According to r2SCAN+D3(BJ), a (0001)-oriented β-Si3N4 surface (4.4 Å film) has an electron affinity of 4.46 eV. As measured, Si3N4 (amorphous) has an electron affinity of 2.1 eV.